DFT results

crystal; system; theory; remark; result
dissociation of adsorbed AlF2 into adsorbed AlF and F on Mo(321); -; non-spin-polarized r2SCAN+rVV10//rev-vdW-DF2 in VASP; "the same calculation in rev-vdW-DF2 missed its lab check; these minima needn't be the lowest"; "ETS − E_min, with min the local minimum just before the transition state 0.051 eV; reverse barrier from the local minimum just after the transition state 0.079 eV"
a-InGaZnO (In:Ga:Zn = 3:1:2); O atom (bonded to 2 In, 1 Ga and 1 Zn at 1.86 to 2.20 Å), defect-free, quenched sample 2; r2SCAN with semicore states; "such values missed their lab check; a learned potential made the glass"; ¹⁷O quadrupolar coupling constant C_Q -2.32 MHz
cleavage of the In–O bond by HF in water for the InF2(H2O)-OIn(OH)2(H2O) cluster model of In2O3; 3 further explicit waters, etchant at 1 mol/L, a path on which the metal first binds the new group; B3LYP-D4/C-PCM; "this method missed its lab check; the metal has fewer neighbors than in many solids, so may react far more easily than its film; the metal may hold too few waters; ωB97M-V's barriers on metals are below measured ones; forms with a further bridge, which can be much lower, were left out"; Gibbs free energy rise ΔG (25 °C, between the two barrier-defining points of ωB97M-V) 45.4 kJ/mol
one C atom filling a single Co vacancy 1.9 Å beneath the Co/Si-terminated (110) facet of CoSi2; -; rev-vdW-DF2; -; "z(C) − z(top atoms of clean surface) -2.11 angstrom; shift of C from its lattice site 0.40 angstrom; distance from the carbon atom to its nearest silicon neighbor 2.02 angstrom; Bader charge on C -2.27 e; largest host-lattice atomic displacement u_max 0.50 angstrom"